Calculations on CuAu2AsO4 (P1) (temperature: 300) with PET-OMAD, anharmonic (SCPH), on a structure that the potential relaxed and DFT didn't yield a MLIP-based SCPH anharmonicity σ at T = 300 K excluding zero-point fluctuations of 0.29.